At the HSE06 level, the iron interstitial in zinc-blende SiGe in F-43m, cubic (an ordered alloy, charge +1, spin 3/2, about C3v symmetry, nucleus: Si with 4 Ge at 2.40 Å, 4.58 Å from the atom with the most spin, mean of 6 alike) (remark: the isotropic part lacks core polarization) shows an isotropic ²⁹Si hyperfine coupling a of -1.64 MHz and an axial ²⁹Si hyperfine coupling b (A∥ = a + 2b) of -0.28 MHz.
According to r2SCAN (VASP), Sc on Ag's site at the intrinsic stacking fault on (111) in Ag in Fm-3m (remark: this method missed its lab check) has a change in the fault energy per 1% of sites (estimated for a dilute random solution) of 0.8 mJ/m².
At the LAK + Boltzmann transport with a constant mean free path level, the lanthanum platinum boride LaPt2B in P6_222, hexagonal (r2SCAN-relaxed structure) (remark: the same calculation in r2SCAN missed its lab check) shows an apparent carrier density from the size of the mean Hall coefficient at 295 K of 1.06 ×10²² cm⁻³ and a Hall mobility at 295 K per nm of mean free path of 1.99 cm²/(V s).
According to ωB97X-D3(BJ), gaseous SnCl3(NEt2)⁺ (doublet, cation of: trichloro(diethylamido)tin) (remark: the ion is at best metastable) has a zero-point energy of 3.887 eV.
According to r2SCAN with a full core hole, an O atom (neighbours Ga at 1.89 Å (which has 5 O), Ga at 2.05 Å (5 O), Ga at 2.07 Å (4 O), Ga at 2.16 Å (5 O); 3.45 Å from the defect) at an O vacancy (charge +2; the missing O was bonded to 3 Ga; nearest metals Ga at 2.4 Å, Ga at 2.5 Å, Ga at 2.6 Å, Ga at 3.5 Å and Ga at 3.5 Å) in glassy Ga2O3 (remark: such values missed their lab check; a learned potential made the glass; includes a lasting rearrangement of the glass) has a shift of the onset of the O K-edge absorption (relative to the same atom without the defect) of -0.06 eV and a shift of the centroid of the O K-edge absorption (relative to the same atom without the defect) of -0.11 eV.
At the scalar-relativistic Hartree-Fock level, an isolated pair of neutral Xe and Pt atoms (lowest electronic state found, relative to the separate atoms) (remark: not checked against measurements) shows an interaction energy (0.4 Å apart) of 8915.0 eV, an interaction energy (0.45 Å apart) of 6225.4 eV, an interaction energy (0.5 Å apart) of 4507.3 eV, an interaction energy (0.6 Å apart) of 2528.9 eV, an interaction energy (0.7 Å apart) of 1470.5 eV and an interaction energy (0.8 Å apart) of 884.6 eV.
At the transition-state theory on ωB97M-V//r2SCAN+rVV10 level, the reaction Mo(CO)6 → Mo(CO)5* + CO at a full inhibitor layer of CF3COOH (bound by CF3COOH + OH* → C2O2F3* + H2O; 3.4 per nm²) on amorphous SiO2 surface bearing 4.1 OH groups per nm² (1.45 nm² surface unit cell, gas-phase pressure of 10 Pa) (remark: not checked against measurements; an unconfirmed saddle; one patch of a glass that a learned potential made; the slab has a lower form; with estimated vibrations) shows a log10 of the rate constant of the reaction from the adsorbed state in s⁻¹ (250 °C) of -2.3.
At the r2SCAN level, an O atom (bonded to 4 In; 3.18 Å from the defect) at an O vacancy (charge 0; the missing O was bonded to 2 In and 2 Zn; nearest metals In at 1.4 Å, Zn at 2.2 Å, Zn at 2.6 Å, Zn at 2.6 Å and In at 2.7 Å) in a-In–Ga–Zn–O with cation ratio In:Ga:Zn = 5:1:6 (remark: not checked against measurements; a learned potential made the glass; with the core hole its sign may differ) shows an initial-state O 1s binding-energy shift (relative to its element's mean in the defect-free film) of 0.04 eV and an initial-state O 1s binding-energy shift (relative to the same atom without the defect) of 0.07 eV.
At the RPBE on r2SCAN+rVV10 geometries level, a (001)-oriented ferroelectric BaTiO3 film (P4mm) sandwiched between short-circuited cobalt-terminated CoAl(001) electrodes (BaO-terminated film of 17 cation planes, CoAl electrodes (CsCl structure) coherently strained to the film, sharp interfaces, monodomain) (remark: the same calculation in r2SCAN+rVV10 missed its lab check; sensitive to spin; carriers spilled into the film in r2SCAN+rVV10, so barriers and fields reflect a pinned band edge, not the interface; includes any change in the interface's bonding) shows a change in the electron barrier on polarization switching (pointing away from the electrode minus toward it) of 0.65 eV.
According to RPBE + dilute-defect thermodynamics, Cu vacancy in Cu2Al3 in P-3m1 (remark: not checked against measurements; defects are too plentiful for the dilute model) has an effective formation energy at low temperature (stoichiometric crystal) of 0.20 eV.
According to transition-state theory with Eckart tunneling on r2SCAN-D4//ωB97X-D3(BJ), the gas-phase reaction Al(CH3CH(CH3)O)(CH3)2 + SiCl(OSiH3)3 → Al(CH3)2Cl + Si(OSiH3)3(OCH(CH3)2) (second reactant: a molecular model of a chloride; surface modeled: silica) (remark: not checked against measurements; overstated, as the saddle lies below the reactants) has a log10 of the rate constant in cm³ molecule⁻¹ s⁻¹ (100 °C, high-pressure limit) of -15.8, a log10 of the rate constant in cm³ molecule⁻¹ s⁻¹ (200 °C, high-pressure limit) of -16.3, a log10 of the rate constant in cm³ molecule⁻¹ s⁻¹ (300 °C, high-pressure limit) of -16.6 and a log10 of the rate constant in cm³ molecule⁻¹ s⁻¹ (400 °C, high-pressure limit) of -16.7.
According to PBEsol, the Pd-Al compound PdAl2 in Fm-3m, cubic (remark: not checked against measurements) has a Fermi surface area summed over both spins of 39.1 Å⁻², a mean Fermi velocity of 11.2 ×10⁵ m/s and a density of states at the Fermi level of 0.384 states/(eV atom).